compound	space group	case	measured	theory	remark	heat of formation [eV/atom]
Cu4SnPbS4Se2	Cm	-	-	HSE	doubtful: it includes the strain energy of another functional's geometry	-0.3
RuSnPb	Ima2	-	-	PET-OMat-S (machine-learned potential)	-	0.1
orthorhombic Pt₂Ni₃Co₅	Amm2, orthorhombic	-	-	SevenNet-0 (machine-learned potential)	-	0.0
monoclinic ordered Cd₀.₈Zn₀.₂S₀.₂Te₀.₈	Cm, monoclinic	-	-	r²SCAN	-	-0.6
orthorhombic AlB₃N₃P	Imm2, orthorhombic	-	-	rev-vdW-DF2	-	-0.6
ZrI2	R-3	-	ZrI2 (phase not stated): formation enthalpy = -259.41 kJ/mol (298 K)	DFT-LDA	doubtful: it includes the strain energy of another functional's geometry	-1.4
Cs3GaF6	I4/mmm	-	-	vdW-DF-cx	doubtful: it includes the strain energy of another functional's geometry	-3.1
Ni4AgSn	C2/m	-	-	r²SCAN	doubtful: it includes the strain energy of another functional's geometry	0.1
tetragonal InPtZrLi	P4/nmm, tetragonal	-	-	HSE	doubtful: it includes the strain energy of another functional's geometry	-0.8
hexagonal PbRbGeO₃F	P6̄m2, hexagonal	-	-	AM05	doubtful: it includes the strain energy of another functional's geometry	-1.5
tetragonal CuRh	I4₁/amd, tetragonal	-	-	GGA-PBEsol	-	0.1
In5GaP4Sb2	Pmm2	-	-	r²SCAN	-	-0.3
tetragonal Sr₆CTeCl₆	P4/mmm, tetragonal	-	-	DFT-LDA	-	-2.0
sulvanite-type VCu₃Se₄	-	Cmm2 starting geometry	-	r²SCAN	-	-0.6
tetragonal Cs₂GeI₄	I4/mmm, tetragonal	-	-	WC	doubtful: it includes the strain energy of another functional's geometry	-1.2
trigonal ordered LaCuZn₀.₅Cd₀.₅	P3̄m1, trigonal	-	-	GGA-PBEsol	-	-0.2
orthorhombic PbSnMn	Ima2, orthorhombic	-	-	HSE	doubtful	0.1
cubic PdRhTi₆	Pm3̄, cubic	-	-	MS-PBEl	-	-0.4
monoclinic Al₆NPAs₄	Pm, monoclinic	-	-	MS2	doubtful: it includes the strain energy of another functional's geometry	-0.6
trigonal Zr₃S₂Se₂Te₂	P3̄m1, trigonal	ordered P3̄m1 structure with 17% unlike-atom pairs	-	TM	doubtful: it includes the strain energy of another functional's geometry	-1.3
monoclinic In₂AgBa₂O₆	C2/m, monoclinic	-	-	GGA-PBEsol	-	-1.7
tetragonal Al₃Rh₂Ru	P4/mmm, tetragonal	-	-	RPA@PBEsol	doubtful: it includes the strain energy of another functional's geometry	-1.0
trigonal CdBe₄S₅	P3m1, trigonal	-	-	r²SCAN	-	-1.0
HfTaNb	P3m1	-	-	RPA@r2SCAN	doubtful: it includes the strain energy of another functional's geometry	0.1
orthorhombic PdK₂S₂	Immm, orthorhombic	-	-	PET-OMAD-S (machine-learned potential)	-	-0.9
La2C2P4ClF	Pm	-	-	PET-MAD-S 1.6 (machine-learned potential)	doubtful: it relaxed to a cell whose proportions differ from the given one's by over 8%	-1.0
orthorhombic Pt₆CoW	Fmmm, orthorhombic	-	-	PET-OMat-S (machine-learned potential)	-	-0.2
monoclinic Pt₄MoSe₁₀	C2/m, monoclinic	-	-	r2SCAN+rVV10	-	-0.4
cubic GaFeMn₆O₂	Fm3̄m, cubic	-	-	r²SCAN	doubtful	-0.6
kesterite-type ZnCu₂GeSe₄	-	-	-	PET-OMAD-S (machine-learned potential)	-	-0.3
tetragonal In₄NiPd	P4/mmm, tetragonal	-	-	DFT-LDA	doubtful: it includes the strain energy of another functional's geometry	-0.3
trigonal ordered Nb₀.₅Ta₀.₅C	P3m1, trigonal	-	-	r²SCAN	-	-0.2